DFT results

r2SCAN+rVV10 run on rhombohedral Ba6AsP3 (No. 146), at T = 300 K finished: κL along a = 1.1 W/m-K, lattice thermal conductivity along the b axis = 1.1 W/m-K, lattice thermal conductivity along [001] = 1.2 W/m-K